Within r2SCAN, AgAuO2 (#63) (remark: doubtful: it relaxed to a cell whose proportions differ from the given one's by over 8%) is found to have an energy of formation of -0.1 eV/atom. Ga2ScAsS3 (#8) was studied in PET-MAD-S 1.6 (machine-learned potential), where its energy of formation equals -1.0 eV/atom. Within MACE-MPA-0 (machine-learned potential), Ti4SnC2Se (P-6m2) is found to have an energy of formation of -0.9 eV/atom. Within HSE06, CaPdAg4 (#216) is found to have an energy of formation of -0.2 eV/atom.